Computed values

PBEsol gives Fe2Co2PtNi [P-3m1] a S-wave velocity of the polycrystalline material of 2.637 km s⁻¹ and a Debye temperature ΘD from the average sound velocity of 389.2 K.

BEEF-vdW predicts that Nb substituting for Ta (next to 6 S) in TaWS3Se [P1] (1 in 4) has a DOS within ~0.4 eV of EF of 0.465 states/eV per atom.

HSE06 predicts that N substituting for O (site 5 of 8) in MgCdZn6O8 [Pm] (1 in 16) has a substitution energy E_sub of 5.69 eV.

HISS predicts that a two-dimensional (2D) nanosheet of aluminium chloride has a computed largest gap near EF of 7.998 eV and a computed gap between the highest occupied and lowest unoccupied levels of 7.998 eV.

HSE06 predicts that the (11-20) surface plane of Ga4BAs4Sb [R3m, No. 160] (t_film = 7.9 Å) has a computed Eg (direct) of 1.782 eV.

HSE12s gives neutral Nb_Ru in Nb2MoRu [P4/mmm, No. 123] (32-atom host supercell) a DOS within ~0.4 eV of EF of 0.381 states/eV per atom.

MACE-MPA-0 (machine-learned potential) predicts that Y6PdPtAg4 [I4/mmm, No. 139] has a shear modulus (VRH average) of 30.12 GPa, an E_VRH of 79.03 GPa, a maximum zone-centre vibrational frequency of the computational cell of 139.4 cm^-1, a mixing energy relative to Y3PtAg2 and Y3PdAg2 in the P4/mmm structure of -2.244 meV per atom, an isotropic Poisson ratio (VRH) of 0.312 and a polycrystalline P-wave velocity of 3.836 km s⁻¹.

HSE06 predicts that the (110) surface of Mg3TiNi4 [P4/mmm] (4.2 Å film) has a work function of 3.57 eV.

PBEsol predicts that Ag_Pd in ScPdP [P31m, No. 157] (on 1 of 9 sublattice sites) has a substitution energy E_sub of 1.40 eV.

HSE06 predicts that neutral Va_F in SrVZnF6 [P312, No. 149] (relative to the pure elements, supercell of 27 atoms) (remark: doubtful: it includes the strain energy of another functional's geometry) has an E_f of 6.27 eV.

HSE06 gives Cd_Li in LiBeSb [Cmc21, No. 36] (on 1 of 8 sublattice sites) a computed gap between the highest occupied and lowest unoccupied levels of 0.000 eV.

r2SCAN predicts that Co substituting for Pd (next to 4 Pd, 3 Zn and 4 Zr) in Zr2Pd4ZnAl [P-3m1] (1 in 16) has a DOS within ~0.4 eV of EF of 0.547 states/eV per atom.